Simulation summary

PBEsol + Boltzmann transport run on clean, flat bcc Mo(110) surface, lateral cell area of 112 Å² (remark: the same calculation in r2SCAN missed its lab check) finished: fraction of drift momentum lost in surface scattering, 1 - p (0 if specular) = 0.108, ⟨Δρ·d⟩ per surface, average over current directions, thick film = 1.11 μΩ cm nm, resistivity size-effect coefficient per surface, Δρ × t, thick-film limit, transport along [001] = 1.26 μΩ cm nm, resistivity size-effect coefficient per surface, Δρ × t, thick-film limit, transport along [1-10] = 0.95 μΩ cm nm, degree of diffuse electron scattering 1 - p without relaxation (0 when purely specular) = 0.114, resistivity increase due to surface scattering times film thickness, per surface, for thick films with specularity set to zero = 10.25 μΩ cm nm
r²SCAN + Boltzmann transport run on clean Al-terminated NiAl(100) surface (CsCl-type structure), lateral cell area of 131 Å² (remark: this method missed its lab check on pure metals) finished: fraction of drift momentum lost in surface scattering, 1 - p (0 if specular) = 0.023, thickness-normalized surface resistivity contribution, Δρ·t per surface, thick film = 0.26 μΩ cm nm, degree of diffuse electron scattering 1 - p without relaxation (0 when purely specular) = 0.021, resistivity increase due to surface scattering times film thickness, per surface, for thick films with specularity set to zero = 11.37 μΩ cm nm
LAK + Boltzmann transport run on D022 Al3Hf(112) with one adsorbed F atom per cell, 116 Å² surface cell (remark: the same calculation in r2SCAN missed its lab check on pure metals) finished: fraction of drift momentum lost in surface scattering, 1 - p (0 if specular) = 0.864, ⟨Δρ·d⟩ per surface, average over current directions, thick film = 22.83 μΩ cm nm, resistivity size-effect coefficient per surface, Δρ × t, thick-film limit, transport along [11-1] = 27.26 μΩ cm nm, resistivity size-effect coefficient per surface, Δρ × t, thick-film limit, transport along [1-10] = 18.41 μΩ cm nm, σ_diff per defect = 17.0 Å², rise in ρd above the clean-surface value, normalised to one defect per nm² = 4.49 μΩ cm nm
LAK + Boltzmann transport run on Al-terminated L12 Al3Sc(100) with one adsorbed N atom per cell, lateral cell area of 134 Å² (remark: the same calculation in r2SCAN missed its lab check on pure metals) finished: fraction of drift momentum lost in surface scattering, 1 - p (0 if specular) = 0.544, thickness-normalized surface resistivity contribution, Δρ·t per surface, thick film = 14.63 μΩ cm nm, σ_diff per defect = 70.3 Å², rise in ρd above the clean-surface value, normalised to one defect per nm² = 18.89 μΩ cm nm
PBEsol + Boltzmann transport run on bcc W(100) with one adsorbed Ru atom per cell, 161 Å² surface cell (remark: the same calculation in r2SCAN missed its lab check; the bare face reconstructs in this cell) finished: fraction of drift momentum lost in surface scattering, 1 - p (0 if specular) = 0.674, thickness-normalized surface resistivity contribution, Δρ·t per surface, thick film = 11.66 μΩ cm nm, σ_diff per defect = 31.4 Å², rise in ρd above the clean-surface value, normalised to one defect per nm² = 5.43 μΩ cm nm
PBEsol + Boltzmann transport run on Al-terminated θ-CuAl2(110) under a thin melt-quenched Al2O3 layer, layer of 49 atoms per nm², mean of 2 samples, cut with its top layer 1.35 Å above the next (Al) layer, termination variant 1, 163 Å² surface cell (remark: the same calculation in r2SCAN missed its lab check on pure metals; a learned potential made the layer) finished: fraction of drift momentum lost in surface scattering, 1 - p (0 if specular) = 0.767, ⟨Δρ·d⟩ per surface, average over current directions, thick film = 9.57 μΩ cm nm, resistivity size-effect coefficient per surface, Δρ × t, thick-film limit, transport along [001] = 8.65 μΩ cm nm, resistivity size-effect coefficient per surface, Δρ × t, thick-film limit, transport along [1-10] = 10.50 μΩ cm nm
LAK + Boltzmann transport run on one carbon atom per cell adsorbed on MnP-type RhSi(010), lateral cell area of 142 Å² (remark: the same calculation in r2SCAN missed its lab check on pure metals) finished: fraction of drift momentum lost in surface scattering, 1 - p (0 if specular) = 0.832, ⟨Δρ·d⟩ per surface, average over current directions, thick film = 168.77 μΩ cm nm, resistivity size-effect coefficient per surface, Δρ × t, thick-film limit, transport along [100] = 285.38 μΩ cm nm, resistivity size-effect coefficient per surface, Δρ × t, thick-film limit, transport along [001] = 52.30 μΩ cm nm, σ_diff per defect = 19.0 Å², rise in ρd above the clean-surface value, normalised to one defect per nm² = 38.52 μΩ cm nm
LAK + Boltzmann transport run on face-centered cubic Ir(100) with a commensurate 1×1 adlayer of atomic hydrogen (one atom per cell), primitive surface mesh (remark: the same calculation in r2SCAN missed its lab check; the layer's order was imposed; the layer has no moiré or disorder to scatter from) finished: fraction of drift momentum lost in surface scattering, 1 - p (0 if specular) = 0.224, thickness-normalized surface resistivity contribution, Δρ·t per surface, thick film = 1.68 μΩ cm nm
LAK + Boltzmann transport run on bcc Mo(211) under a thin melt-quenched Ru layer, layer of 33 atoms per nm², mean of 2 samples, 146 Å² surface cell (remark: the same calculation in r2SCAN missed its lab check; a learned potential made the layer; so thin a layer can crystallize, which makes the result depend on the cell; the samples are probably one ordered structure) finished: fraction of drift momentum lost in surface scattering, 1 - p (0 if specular) = 0.633, ⟨Δρ·d⟩ per surface, average over current directions, thick film = 7.50 μΩ cm nm, resistivity size-effect coefficient per surface, Δρ × t, thick-film limit, transport along [1-1-1] = 6.76 μΩ cm nm, resistivity size-effect coefficient per surface, Δρ × t, thick-film limit, transport along [01-1] = 8.25 μΩ cm nm
PBEsol + Boltzmann transport run on RuSi(110) in the CsCl structure with 8.3 × 10^14 O atoms/cm², deposited at random and then annealed, mean over 2 configurations, 96 Å² surface unit cell (remark: the same calculation in r2SCAN missed its lab check on pure metals; a wider cell would probably scatter more) finished: fraction of drift momentum lost in surface scattering, 1 - p (0 if specular) = 0.548, ⟨Δρ·d⟩ per surface, average over current directions, thick film = 17.01 μΩ cm nm, resistivity size-effect coefficient per surface, Δρ × t, thick-film limit, transport along [001] = 13.90 μΩ cm nm, resistivity size-effect coefficient per surface, Δρ × t, thick-film limit, transport along [1-10] = 20.12 μΩ cm nm
PBEsol + Boltzmann transport run on hcp Ru(0001) under a thin melt-quenched Al2O3 layer, layer of 49 atoms per nm², mean of 2 samples, 101 Å² surface cell (remark: the same calculation in r2SCAN missed its lab check; a learned potential made the layer) finished: fraction of drift momentum lost in surface scattering, 1 - p (0 if specular) = 0.484, thickness-normalized surface resistivity contribution, Δρ·t per surface, thick film = 3.48 μΩ cm nm
LAK + Boltzmann transport run on fluorite PtAl2(110) roughened by a half-monolayer strip of its own atoms between two straight steps, steps spaced roughly 11.8 Å apart, supercell area A = 99 Å² (remark: the same calculation in r2SCAN missed its lab check on pure metals) finished: fraction of drift momentum lost in surface scattering, 1 - p (0 if specular) = 0.612, ⟨Δρ·d⟩ per surface, average over current directions, thick film = 8.92 μΩ cm nm, surface-scattering resistivity × thickness per surface of a thick film, for transport along the steps in the [1-10] direction = 6.09 μΩ cm nm, surface-scattering resistivity × thickness per surface of a thick film, for transport across the steps along [001] = 11.73 μΩ cm nm
r²SCAN + Boltzmann transport run on one chlorine atom per cell adsorbed on MnP-type NiSi(010), lateral cell area of 114 Å² (remark: this method missed its lab check on pure metals) finished: fraction of drift momentum lost in surface scattering, 1 - p (0 if specular) = 0.582, ⟨Δρ·d⟩ per surface, average over current directions, thick film = 12.63 μΩ cm nm, resistivity size-effect coefficient per surface, Δρ × t, thick-film limit, transport along [100] = 9.41 μΩ cm nm, resistivity size-effect coefficient per surface, Δρ × t, thick-film limit, transport along [001] = 15.84 μΩ cm nm, σ_diff per defect = 21.6 Å², rise in ρd above the clean-surface value, normalised to one defect per nm² = 4.67 μΩ cm nm
LAK + Boltzmann transport run on L12 Al3Zr(111) with 7.8 O atoms per nm², deposited at random and annealed, mean over 2 configurations, 116 Å² surface unit cell (remark: the same calculation in r2SCAN missed its lab check on pure metals; a wider cell would probably scatter more) finished: fraction of drift momentum lost in surface scattering, 1 - p (0 if specular) = 0.622, thickness-normalized surface resistivity contribution, Δρ·t per surface, thick film = 10.93 μΩ cm nm
PBEsol + Boltzmann transport run on pristine (001) surface of CrB-type ZrAl, primitive surface mesh (remark: the same calculation in r2SCAN missed its lab check on pure metals) finished: fraction of drift momentum lost in surface scattering, 1 - p (0 if specular) = 0.059, ⟨Δρ·d⟩ per surface, average over current directions, thick film = 1.32 μΩ cm nm, resistivity size-effect coefficient per surface, Δρ × t, thick-film limit, transport along [100] = 0.35 μΩ cm nm, resistivity size-effect coefficient per surface, Δρ × t, thick-film limit, transport along [010] = 2.30 μΩ cm nm, degree of diffuse electron scattering 1 - p without relaxation (0 when purely specular) = 0.063, resistivity increase due to surface scattering times film thickness, per surface, for thick films with specularity set to zero = 22.34 μΩ cm nm
r²SCAN + Boltzmann transport run on Os2Al3-type Ru2Al3(110) with 16.1 O atoms per nm², deposited at random and annealed, mean of 2 samples, 155 Å² surface cell (remark: this method missed its lab check on pure metals; a lower electronic state was found but not used) finished: fraction of drift momentum lost in surface scattering, 1 - p (0 if specular) = 0.843, ⟨Δρ·d⟩ per surface, average over current directions, thick film = 42.96 μΩ cm nm, resistivity size-effect coefficient per surface, Δρ × t, thick-film limit, transport along [1-10] = 27.66 μΩ cm nm, resistivity size-effect coefficient per surface, Δρ × t, thick-film limit, transport along [001] = 58.25 μΩ cm nm
LAK + Boltzmann transport run on D513 Cu2Al3(11-20) under a thin melt-quenched SiO2 layer, layer areal density 38 atoms/nm², average of 2 samples, 142 Å² in-plane cell (remark: the same calculation in r2SCAN missed its lab check on pure metals; a learned potential made the layer; a wider cell would probably scatter more) finished: fraction of drift momentum lost in surface scattering, 1 - p (0 if specular) = 0.829, ⟨Δρ·d⟩ per surface, average over current directions, thick film = 23.59 μΩ cm nm, resistivity size-effect coefficient per surface, Δρ × t, thick-film limit, transport along [0001] = 29.00 μΩ cm nm, resistivity size-effect coefficient per surface, Δρ × t, thick-film limit, transport along [1-100] = 18.11 μΩ cm nm
r²SCAN + Boltzmann transport run on Cl adatom on fcc Cu(100), one per surface cell, lateral cell area of 102 Å² (remark: this method missed its lab check) finished: fraction of drift momentum lost in surface scattering, 1 - p (0 if specular) = 0.182, thickness-normalized surface resistivity contribution, Δρ·t per surface, thick film = 2.08 μΩ cm nm, σ_diff per defect = 18.0 Å², rise in ρd above the clean-surface value, normalised to one defect per nm² = 2.05 μΩ cm nm
PBEsol + Boltzmann transport run on P21/m AuAl(010) with 15.0 O atoms per nm², deposited at random and annealed, mean of 2 samples, 160 Å² surface cell, cell with β = 92° (remark: the same calculation in r2SCAN missed its lab check on pure metals; a wider cell would probably scatter more) finished: fraction of drift momentum lost in surface scattering, 1 - p (0 if specular) = 0.688, ⟨Δρ·d⟩ per surface, average over current directions, thick film = 13.81 μΩ cm nm, resistivity size-effect coefficient per surface, Δρ × t, thick-film limit, transport along [100] = 18.06 μΩ cm nm, added resistivity times thickness per surface of a thick film (current perpendicular to [100]) = 9.55 μΩ cm nm
r²SCAN + Boltzmann transport run on Mo-terminated A15 Mo3Al(110) with a flat, clean surface, surface termination: first layer 0.87 Å above second layer ((Al)), primitive in-plane cell (remark: this method missed its lab check on pure metals) finished: fraction of drift momentum lost in surface scattering, 1 - p (0 if specular) = 0.190, ⟨Δρ·d⟩ per surface, average over current directions, thick film = 4.39 μΩ cm nm, resistivity size-effect coefficient per surface, Δρ × t, thick-film limit, transport along [001] = 3.41 μΩ cm nm, resistivity size-effect coefficient per surface, Δρ × t, thick-film limit, transport along [1-10] = 5.38 μΩ cm nm, degree of diffuse electron scattering 1 - p without relaxation (0 when purely specular) = 0.183, resistivity increase due to surface scattering times film thickness, per surface, for thick films with specularity set to zero = 23.09 μΩ cm nm
PBEsol + Boltzmann transport run on Al-terminated θ-CuAl2(001) under a thin melt-quenched SiO2 layer, layer areal density 40 atoms/nm², average of 2 samples, 144 Å² in-plane cell (remark: the same calculation in r2SCAN missed its lab check on pure metals; a learned potential made the layer) finished: fraction of drift momentum lost in surface scattering, 1 - p (0 if specular) = 0.774, thickness-normalized surface resistivity contribution, Δρ·t per surface, thick film = 14.69 μΩ cm nm
PBEsol + Boltzmann transport run on C49 HfSi2(001) with a flat, clean surface, primitive surface mesh (remark: the same calculation in r2SCAN missed its lab check on pure metals) finished: fraction of drift momentum lost in surface scattering, 1 - p (0 if specular) = 0.282, ⟨Δρ·d⟩ per surface, average over current directions, thick film = 17.50 μΩ cm nm, resistivity size-effect coefficient per surface, Δρ × t, thick-film limit, transport along [100] = 20.31 μΩ cm nm, resistivity size-effect coefficient per surface, Δρ × t, thick-film limit, transport along [010] = 14.61 μΩ cm nm, degree of diffuse electron scattering 1 - p without relaxation (0 when purely specular) = 0.273, resistivity increase due to surface scattering times film thickness, per surface, for thick films with specularity set to zero = 62.04 μΩ cm nm
LAK + Boltzmann transport run on ruthenium (10-10) surface (hcp) with one silicon adatom in each surface cell, slab cut with the second layer 0.78 Å beneath the top one, 92 Å² in-plane cell (remark: the same calculation in r2SCAN missed its lab check) finished: fraction of drift momentum lost in surface scattering, 1 - p (0 if specular) = 0.685, ⟨Δρ·d⟩ per surface, average over current directions, thick film = 4.63 μΩ cm nm, resistivity size-effect coefficient per surface, Δρ × t, thick-film limit, transport along [1-210] = 5.78 μΩ cm nm, resistivity size-effect coefficient per surface, Δρ × t, thick-film limit, transport along [0001] = 3.47 μΩ cm nm, σ_diff per defect = 21.0 Å², rise in ρd above the clean-surface value, normalised to one defect per nm² = 1.42 μΩ cm nm
PBEsol + Boltzmann transport run on fcc Rh(111) with 4.0 O atoms per nm², deposited at random and annealed, mean of 2 samples, 100 Å² surface cell (remark: the same calculation in r2SCAN missed its lab check) finished: fraction of drift momentum lost in surface scattering, 1 - p (0 if specular) = 0.895, thickness-normalized surface resistivity contribution, Δρ·t per surface, thick film = 4.67 μΩ cm nm
r²SCAN + Boltzmann transport run on Pd/Si-terminated Fe2P-type Pd2Si(0001) under a thin melt-quenched Al2O3 layer, layer of 52 atoms per nm², mean of 2 samples, cut with its top layer 1.75 Å above the next (Pd/Si) layer, termination variant 1, 145 Å² surface cell (remark: this method missed its lab check on pure metals; a learned potential made the layer) finished: fraction of drift momentum lost in surface scattering, 1 - p (0 if specular) = 0.613, thickness-normalized surface resistivity contribution, Δρ·t per surface, thick film = 30.59 μΩ cm nm
PBEsol + Boltzmann transport run on C54 TiSi2(001) with one adsorbed S atom per cell, 157 Å² surface cell, with a the shortest axis and c the longest (remark: the same calculation in r2SCAN missed its lab check on pure metals; the bare face reconstructs in this cell) finished: fraction of drift momentum lost in surface scattering, 1 - p (0 if specular) = 0.534, ⟨Δρ·d⟩ per surface, average over current directions, thick film = 8.80 μΩ cm nm, resistivity size-effect coefficient per surface, Δρ × t, thick-film limit, transport along [100] = 9.24 μΩ cm nm, resistivity size-effect coefficient per surface, Δρ × t, thick-film limit, transport along [010] = 8.37 μΩ cm nm, σ_diff per defect = 45.2 Å², rise in ρd above the clean-surface value, normalised to one defect per nm² = 7.46 μΩ cm nm
LAK + Boltzmann transport run on CsCl-type IrAl(110) with one surface Ir vacancy per cell, lateral cell area of 101 Å² (remark: the same calculation in r2SCAN missed its lab check on pure metals; a wider cell would probably scatter more) finished: fraction of drift momentum lost in surface scattering, 1 - p (0 if specular) = 0.394, ⟨Δρ·d⟩ per surface, average over current directions, thick film = 19.25 μΩ cm nm, resistivity size-effect coefficient per surface, Δρ × t, thick-film limit, transport along [001] = 9.43 μΩ cm nm, resistivity size-effect coefficient per surface, Δρ × t, thick-film limit, transport along [1-10] = 29.37 μΩ cm nm, σ_diff per defect = 11.1 Å², rise in ρd above the clean-surface value, normalised to one defect per nm² = 5.40 μΩ cm nm
r²SCAN + Boltzmann transport run on Ti-terminated FeB-type TiSi(100) with a flat, clean surface, cut with its top layer 0.86 Å above the next (Si) layer, primitive surface cell (remark: this method missed its lab check on pure metals) finished: fraction of drift momentum lost in surface scattering, 1 - p (0 if specular) = 0.264, ⟨Δρ·d⟩ per surface, average over current directions, thick film = 14.94 μΩ cm nm, resistivity size-effect coefficient per surface, Δρ × t, thick-film limit, transport along [010] = 16.63 μΩ cm nm, resistivity size-effect coefficient per surface, Δρ × t, thick-film limit, transport along [001] = 13.33 μΩ cm nm, degree of diffuse electron scattering 1 - p without relaxation (0 when purely specular) = 0.236, resistivity increase due to surface scattering times film thickness, per surface, for thick films with specularity set to zero = 56.52 μΩ cm nm
PBEsol + Boltzmann transport run on Ni-terminated δ-Ni2Si(100) with a flat, clean surface, cut with its top layer 0.63 Å above the next (Ni) layer, termination variant 1, primitive surface cell (remark: the same calculation in r2SCAN missed its lab check on pure metals) finished: fraction of drift momentum lost in surface scattering, 1 - p (0 if specular) = 0.570, ⟨Δρ·d⟩ per surface, average over current directions, thick film = 12.53 μΩ cm nm, resistivity size-effect coefficient per surface, Δρ × t, thick-film limit, transport along [010] = 11.24 μΩ cm nm, resistivity size-effect coefficient per surface, Δρ × t, thick-film limit, transport along [001] = 13.87 μΩ cm nm, degree of diffuse electron scattering 1 - p without relaxation (0 when purely specular) = 0.542, resistivity increase due to surface scattering times film thickness, per surface, for thick films with specularity set to zero = 21.96 μΩ cm nm
LAK + Boltzmann transport run on CsCl-structured IrAl(110) with a thin SiC capping layer made by melt-quenching, layer areal density 43 atoms/nm², average of 2 samples, 101 Å² in-plane cell (remark: the same calculation in r2SCAN missed its lab check on pure metals; a learned potential made the layer; a wider cell would probably scatter more) finished: fraction of drift momentum lost in surface scattering, 1 - p (0 if specular) = 0.368, ⟨Δρ·d⟩ per surface, average over current directions, thick film = 17.96 μΩ cm nm, resistivity size-effect coefficient per surface, Δρ × t, thick-film limit, transport along [001] = 8.58 μΩ cm nm, resistivity size-effect coefficient per surface, Δρ × t, thick-film limit, transport along [1-10] = 27.64 μΩ cm nm
r²SCAN + Boltzmann transport run on TaN/Cu(100) interface with fcc Cu and a thin melt-quenched TaN layer, layer areal density 45 atoms/nm², average of 2 samples, 102 Å² in-plane cell (remark: this method missed its lab check; a learned potential made the layer) finished: fraction of drift momentum lost in surface scattering, 1 - p (0 if specular) = 1.022, thickness-normalized surface resistivity contribution, Δρ·t per surface, thick film = 11.66 μΩ cm nm
PBEsol + Boltzmann transport run on Al-terminated P6/mmm Zr4Al3(0001) with a flat, clean surface, primitive surface cell (remark: the same calculation in r2SCAN missed its lab check on pure metals; some states' velocities are unsure) finished: fraction of drift momentum lost in surface scattering, 1 - p (0 if specular) = 0.196, thickness-normalized surface resistivity contribution, Δρ·t per surface, thick film = 5.27 μΩ cm nm, degree of diffuse electron scattering 1 - p without relaxation (0 when purely specular) = 0.117, resistivity increase due to surface scattering times film thickness, per surface, for thick films with specularity set to zero = 26.83 μΩ cm nm